Simulation summary

ordered Si0.5Ge0.125Sn0.375 (No. 3) was studied in DFT (r2SCAN), where its lattice parameter a equals 5.863 Å, its lattice constant b equals 5.919 Å, its lattice parameter c equals 5.876 Å, its theoretical density equals 4.406 g/cm3, its average nearest-neighbour interatomic distance equals 2.487 Å and its cell angle beta (conventional cell) equals 90.35 deg.